Simulation summary

| formula | symmetry | case | theory | result | experiment |
|---|---|---|---|---|---|
| BaNbO2N | P4mm | - | HSE | bulk modulus in HSE06 90 GPa; shear modulus in HSE06 57 GPa; Young's modulus in HSE06 141 GPa | - |
| CaKAs | P6₃/mmc | - | HSEsol | energy of formation -0.86 eV per atom | - |
| Eu₂Si₄N₇ | F-43m | - | GGA-PBE | shear modulus 61.8 GPa; Young's modulus 162 GPa | - |
| Hf₃GeO₈ | Pca2₁ | compare: mixture | LDA against the same mixture | energy in LDA above the mixture of its competing phases 36 meV per atom | - |
| Ba₂LiNaF₆ | Fm-3m | - | r2SCAN0 | theoretical band gap 9.73 eV | - |
| NaCaC8 | Cmmm | - | r2SCAN+rVV10 | density 2.65 g/cm³; energy above competing phases 95 meV/atom; cohesive energy 6.48 eV/atom; states at Fermi level 0.19 per eV per atom | - |
| AcEuO₃ | Pnma | - | r²SCAN | energy of formation -3.35 eV per atom | - |
| Rb2CO2(C2O4) | P2/m | - | r²SCAN | density 2.66 g/cm³; cohesive energy 5.31 eV/atom | - |
| CuSi2P3 | Imm2 | - | HSE | volume 17.9 Å³ per atom | - |
| KAuCl3 | C2/m | - | HSE | theoretical least direct gap 1.40 eV | - |
| B₂O₃ | Cc | - | r²SCAN | energy of formation -2.46 eV per atom | B2O3 (phase not stated): formation enthalpy = -302 kcal/mol (298 K, crystalline) |
| Tl2HgF6 | Cmmm | - | r²SCAN | energy of formation -1.83 eV per atom | - |